Task: estimate the DSH result for the point defect v(As)× (site 1 of 4) in ordered InP0.5As0.5 [P3m1] (48-atom host supercell) (remark: doubtful).
Answer: computed largest energy gap near the Fermi level 0.324 eV and total spin moment ms of the cell 1 μB

Q: What does hybrid DFT (HSE06) give for a neutral Ga interstitial in GaAl3As2Sb2 [P-4m2] (32-atom cell)?
A: The computed largest energy gap near the Fermi level is 1.125 eV and the computed highest occupied to lowest unoccupied eigenvalue gap is 0.000 eV.

Task: estimate the hybrid DFT (HSE06) result for the point defect Sb(Sn) (site 2 of 2) in Sn2BiTaO6 [R3] (1/8 substitution).
Answer: computed largest energy gap near the Fermi level 2.660 eV and computed highest occupied to lowest unoccupied eigenvalue gap 0.000 eV

Q: What does GW (G₀W₀@r²SCAN) give for Ga9TeSe5S3 [P3] (distant dopant pair)?
A: The computed largest energy gap near the Fermi level is 2.026 eV and the computed highest occupied to lowest unoccupied eigenvalue gap is 2.026 eV.

Q: What does r²SCANh give for the point defect Cd(Tl) in Tl2PdHg2Cl8 [C2/m] (1/4 substitution) (remark: doubtful: a hybrid seldom loses a moment, so this one has probably kept a false state from its start)?
A: The computed largest energy gap near the Fermi level is 0.933 eV, the computed highest occupied to lowest unoccupied eigenvalue gap is 0.000 eV, the total spin moment ms of the cell is 0.001 μB and the maximum local spin moment is 0.373 μB.

Q: What does hybrid DFT (HSE06) give for zinc tetraborate [Cmcm]?
A: The computed largest energy gap near the Fermi level is 7.719 eV and the computed highest occupied to lowest unoccupied eigenvalue gap is 7.719 eV.

Q: What does HISS give for the point defect v(O)× in manganese gallium oxide [I-4] (35-atom host supercell)?
A: The computed largest energy gap near the Fermi level is 3.705 eV, the computed highest occupied to lowest unoccupied eigenvalue gap is 3.705 eV, the total spin moment ms of the cell is 25 μB and the maximum local spin moment is 4.359 μB.

Q: What does DFT-PBEsol give for the point defect N(O) (next to 2 Pb) in potassium metaplumbate [Cmc2_1] (1/18 substitution) (remark: doubtful)?
A: The computed largest energy gap near the Fermi level is 0.673 eV.

Q: What does hybrid DFT (HSE06) give for the point defect Mo(Ta) in B-tantalum(V) oxide (x_Mo = 25%) (remark: doubtful)?
A: The computed largest energy gap near the Fermi level is 1.855 eV.
As measured, undoped Ta2O5 (phase not stated) has a band gap of 3.9 eV.

Task: estimate the hybrid DFT (HSE06) result for N substituting for O (site 1 of 2) in CsK2YbP2O8 [P-3m1] (1 in 16) (remark: 4f levels left out; 4f moments left out).
Answer: computed largest energy gap near the Fermi level 3.437 eV, computed highest occupied to lowest unoccupied eigenvalue gap 1.910 eV, total spin moment ms of the cell 1 μB and maximum local spin moment 0.553 μB

Q: What does DFT (r2SCAN) give for BeZn3S2Se2 [Cmm2]?
A: The computed largest energy gap near the Fermi level is 2.705 eV and the computed highest occupied to lowest unoccupied eigenvalue gap is 2.705 eV.

Task: estimate the hybrid DFT (HSE06) result for thortveitite-type Sc2Ge2O7 [C2/m].
Answer: computed largest energy gap near the Fermi level 6.359 eV and computed highest occupied to lowest unoccupied eigenvalue gap 6.359 eV